Computed values

r2SCAN+rVV10//rev-vdW-DF2 run on *Mo(OH)Cl4 → *MoCl4 + *OH on the Si-terminated (110) facet of Mo5Si3 (remark: this method puts whole depositions too far uphill; a bond is so stretched that an adsorbate may be little more than its pieces) finished: reaction energy (each species adsorbed separately) = -0.41 eV
CCSD(T)//ωB97X-D3(BJ) run on the gas-phase protolysis In(CH3)3 + HBr → In(CH3)2Br + CH4 finished: reaction enthalpy at 298 K = -177.5 kJ/mol
ωB97X-D3(BJ) run on gas-phase reaction Mo(N(CH3)2)4 + cyclo[NHSiH2NHSiH2] → Mo(NHSiH2NHSiH2N(CH3)2)(N(CH3)2)3, second reactant: a molecular model of a silazane ring of two Si; surface modeled: silicon nitride finished: Mo-N distance (broken bond, in the product) = 4.68 Å, Mo-N Mayer bond order (broken bond, in the product) = 0.00, Mo-N distance (new bond in the product) = 1.97 Å, Mo-N Mayer bond order (new bond in the product) = 0.88, Si-N distance (new bond in the product) = 1.72 Å, Si-N Mayer bond order (new bond in the product) = 1.07
rev-vdW-DF2 run on Si2H6 on the Si-terminated (112) surface of tetragonal MoSi2 bearing 9.7 CO species per nm², slab area 1.24 × 10⁻¹⁴ cm² per cell (remark: the surface itself rearranges; the layer has a lower arrangement that the search missed; may include a further rebuilding of the surface) finished: net Bader charge on the adsorbate = 0.04 e, work function change on adsorption = -0.44 eV, highest harmonic wavenumber of the adsorbate = 2176 cm-1
r²SCAN run on regular As-As bond + O, near the Al2O3/GaAs(001) interface, As-terminated, distance from interface 1 1.0 Å, within GaAs, upper (001) face ending in As and adjoining Al2O3 (remark: one site in one model; the passivant doesn't stay bonded at the defect; the defect moves or rebonds away from this site; includes a wider rearrangement of the stack; the same calculation in HSE06 missed its lab check) finished: transition level above valence band of GaAs (0/-2) = 0.40 eV
r²SCAN run on a Si dangling bond (backed by three O) near the interface of SiO2 on Si(110), 4.3 Å into the amorphous SiO2 from interface 2, total charge 0, reaction: Si• + HF → Si-F + H (remark: one path at one site in one model; may include a change elsewhere in the stack; not checked against measurements) finished: reaction energy from separated reactants to separated products = -1.03 eV
HSE run on ordered Hf0.5Zr0.5O2 [Pc], vacancy on the Zr sublattice next to a W dopant on a Hf site, polar orthorhombic phase, Hf and Zr in alternate (001) planes, charge -1, spin 1/2, about C1 symmetry, nucleus: W with 7 O at 1.82 to 2.38 Å, part of the defect, 4.86 Å from the atom with the most spin (remark: transition-metal guests' couplings missed their lab check; this charge is never the stable one; the PAW potential made test molecules' isotropic parts too large; the isotropic part lacks core polarization; in a test radical the isotropic part was over 25% off the all-electron value) finished: principal ¹⁸³W hyperfine value (smallest in size) = 0.02 MHz, principal ¹⁸³W hyperfine value (middle in size) = -0.05 MHz, principal ¹⁸³W hyperfine value (largest in size) = -0.07 MHz
rev-vdW-DF2//r2SCAN+rVV10 run on bare (0001) surface of hexagonal La2O3, etch step SOCl2(g) → Cl (on 2 La) + SOCl (on 1 La and 1 O), with the surface's La-O formed (SOCl2 breaking its S-Cl bond), simulation box with 1.20 nm² in-plane area (remark: not checked against measurements; the adsorbed state is a chemically bound adduct; the path starts from an adduct) finished: adsorption energy before reaction (negative if bound) = -0.85 eV
r2SCAN ΔSCF on r2SCAN+rVV10 geometries run on Ir(111) with a quarter monolayer of O adsorbed at fcc hollows in a (2×2) pattern, N atom (bonded to 2 C and Ta; N-C 1.45 to 1.46 Å, N-Ta 2.04 Å; one of 2 alike) of intact adsorbed Ta(NMe2)5, θ = 0.98 nm⁻² (remark: not checked against measurements; at best metastable, as a reacted form is lower; the hole is probably overscreened in this small cell) finished: core-level N 1s binding-energy shift (relative to N bonded to 2 C and Ta in gaseous Ta(NMe2)5, which has several such atoms, after adding the adsorbate-free surface's work function) = 0.57 eV, final-state (screening) part of the N 1s shift (relative to N bonded to 2 C and Ta in gaseous Ta(NMe2)5, which has several such atoms, after adding the adsorbate-free surface's work function) = -1.53 eV
HSE run on cubic O3Y2 [Ia-3], O interstitial next to an O interstitial, charge +1, spin 1/2, about C1 symmetry, nucleus: O with 1 O at 1.32 Å and 3 Y at 2.33 to 2.64 Å, 1.32 Å from the atom with the most spin finished: net p spin on the atom (in its PAW sphere) = 0.305 electrons
PBE0-D3(BJ)/SMD//B3LYP-D4 run on the aqueous cleavage of the Si-O bond of SiF3-OSiH3 (a cluster model of SiO2) by water, 2 further explicit waters, in pure water, associative path (remark: this method missed its lab check; no saddle was found, so a constrained structure stands in for it) finished: Gibbs energy of the first transition state relative to the separated reactants (Si-O forms, 25 °C) = 24.3 kJ/mol
HSE run on Si, substitutional Te dopant next to a substitutional Au dopant, ground-state configuration in each charge state finished: relaxation volume (charge 0) = 16.2 Å³, slope of the formation energy with tensile biaxial strain in the (001) plane (charge 0, minimum over orientations) = -166 meV/%, slope of the formation energy with tensile biaxial strain in the (001) plane (charge 0, maximum over orientations) = -103 meV/%, slope of the formation energy with tensile strain under uniaxial stress along [110] (charge 0, minimum over orientations) = -104 meV/%, slope of the formation energy with tensile strain under uniaxial stress along [110] (charge 0, maximum over orientations) = -23 meV/%
HSE run on substitutional iron (Fe_Ga) with additional hydrogen near the a-HfO2/a-InGaZnO4 heterointerface, 2.9 angstroms inside the InGaZnO4 (amorphous) from interface 1 (remark: one site in one model) finished: net spin moment (charge state 0) = 4 μB, largest Hirshfeld spin of one atom, on Fe (charge state 0) = 3.64 μB
one-shot HSE06 on r2SCAN+rVV10 orbitals and geometries run on unsupported (001) nanosheet comprising 6 cationic layers of orthorhombic Pca21-ZrO2, polar axis ∥ c, per 1×2 cell of 53 Å²: 2 OH⁻ on the positive face, 2 H⁺ on the negative face, 2 Ga-for-Zr substitutions, 1 O vacancy, with Ga in the surface cation layer at the negative end of the polarization (remark: not checked against measurements; sensitive to the arrangement of H; the k-mesh can miss a band edge) finished: ionisation energy (polarization's positive face) = 7.56 eV, ionisation energy (polarization's negative face) = 6.47 eV, electron affinity (polarization's positive face) = 2.71 eV, electron affinity (polarization's negative face) = 1.62 eV, calculated band gap (counting any surface states) = 4.85 eV
HSE run on SiO2 on the polar faces of 4H-SiC, Si atom (bonded to 3 C at 1.86 to 1.88 Å and 1 Si at 2.18 Å; bonded to the added Si; 1.4 Å into the 4H-SiC from the interface at the C face (000-1) of 4H-SiC) at Si on C's site (charge 0; 0.4 Å into the 4H-SiC from the interface at the C face (000-1) of 4H-SiC) in a stack (remark: one small model of the interface) finished: intrinsic-atomic-orbital (IAO) charge of Si (ground state) = 0.83 e
binary-encounter-Bethe (BEB) theory on Hartree-Fock orbitals with an ωB97M-V threshold run on gaseous PbO, name: lead monoxide (remark: this method missed its lab check; its ionization threshold is unsure; too low, as an outer core shell is left out) finished: peak total electron-impact ionization cross section = 6.27 Å²